crystal, space group, system, functional, remark, result
Bi2In4S9(100) slab, P21/m, "BiS3-terminated, with BiIn beneath, from the bulk band edges", HSE06, -, EA 4.62 eV
BaSnSb2(100) slab, I4/mcm, "Sb-terminated, with BaSn beneath", r²SCAN+rVV10, -, outward relaxation of surface Sb atoms relative to the slab center 0.05 Å
Mg2PtZn3(0001) slab, R-3m, "terminated by half a layer of Zn, with Mg beneath", r²SCAN, -, averaged surface energy E_surf 1.31 J/m2; mean tensile surface stress averaged over in-plane directions 1.8 N/m
Cs2PoI6(110) slab, Fm-3m, "terminated by half a layer of I, with Cs2PoI2 beneath", r²SCAN+rVV10, -, mean of the two principal surface stresses (tension positive) 0.0 N/m
zinc-blende GaAs, F-43m, "Ti_i diffusion, +2 charge state, unpaired electrons: 2", r²SCAN, -, migration energy (E_m) for three-dimensional transport 1.32 eV
NaNd3GeS7(10-10) slab, P63, "terminated by half a layer of Na, with S beneath, from the bulk band edges", r²SCAN, 4f levels left out, EA 1.90 eV
GaAl3N4, Pmn21, native N interstitial (N_i), r²SCAN with HSE06 band edges, -, unpaired electron number in the q = +2 state 1; unpaired electron number in the q = +1 state 2; unpaired electron number in the q = 0 state 1; unpaired electron number in the q = -1 state 0.00
Sr2ZnO3, Pnma, Li on Zn's site, r²SCAN with HSE06 band edges, -, full width at half maximum of the emission band at 300 K for electron capture at charge 0 0.59 eV
HfZrO4, -, "N migration by the interstitial mechanism, ordered ferroelectric, charge +3", RPA+ on HSE06's orbitals, this method missed its lab check, barrier height for migration in the [1 -1 0] direction 1.15 eV
LiVI4, P-1, -, r²SCAN+U+rVV10, -, saturation magnetization 0.12 T
SrSeO4, P21/c, Li on Sr's site, r²SCAN with HSE06 band edges, -, full width at half maximum of the emission band at 300 K for electron capture at charge 0 0.77 eV
YMg4Cu, Cmmm, "Mg and Y on each other's sites, charge: 0", r²SCAN, -, site-exchange energy for two neighboring atoms 0.95 eV